First-principles data

Q: What does GGA-PBEsol give for ZrPb2 (P21/m)?
A: The lattice constant a is 4.275 Å, the cell length b is 4.343 Å, the unit-cell edge length c is 8.245 Å, the theoretical density is 11.35 g/cm³, the average nearest-neighbor distance is 3.067 Å and the mean separation ⟨d⟩ between zirconium and its 12 closest neighbors is 3.311 Å.

Q: What does HSE give for Mg3SeS2 (Cmcm) (remark: doubtful: it includes the strain energy of another functional's geometry)?
A: The formation energy referenced to the P63/mmc phases of MgSe and MgS is 10.04 meV atom⁻¹.

Q: What does r²SCAN give for TaFe2Ni (P4/mmm) (at 2.5 GPa)?
A: The total magnetic moment per atom is 0.7 μB/atom.

Q: What does GGA-PBEsol give for Bi3Sb2Te (P-3m1)?
A: The formation energy is 0.0 eV/atom.

Q: What does LDA give for Pb5SSe2Te2 (R3m)?
A: The calculated minimum direct band gap is 0.346 eV.

Task: estimate the SevenNet-0 (machine-learned potential) result for YZr2N3 (I4/mmm) (-0.5% biaxial strain in the (001) plane).
Answer: minimum optical phonon frequency ω_min at the Γ point (imaginary modes negative) 125.9 cm-1

Q: What does HSE give for K4ZnSb2 (R-3m) (-2% biaxial strain in the (10-10) plane)?
A: The minimum optical phonon frequency ω_min at the Γ point (imaginary modes negative) is 22.07 cm-1.

Task: estimate the GGA-PBEsol result for SrAuCuGe2 (I-4m2) (+1.5% biaxial strain in the (001) plane).
Answer: volume 20 Å³/atom

Task: estimate the PET-OMat-S (machine-learned potential) result for YAuNiGe2 (I-4m2).
Answer: formation energy -0.5 eV/atom

Task: estimate the r²SCAN result for MgTiAuLi (F-43m).
Answer: volume 16 Å³/atom

Task: estimate the GGA-PBEsol result for W3CrSi2C6 (P3m1).
Answer: c13 170.6 GPa, c33 445.1 GPa, c44 29.89 GPa, highest spin magnetic moment among all atomic sites 1.315 μ_B, VRH Poisson's ratio 0.368 and polycrystalline P-wave velocity 5.837 km s⁻¹

Q: What does r²SCAN give for AlGa2NAs2 (Imm2) (+2.25% uniaxial strain along [100])?
A: The minimum optical phonon frequency ω_min at the Γ point (imaginary modes negative) is 75.00 cm-1.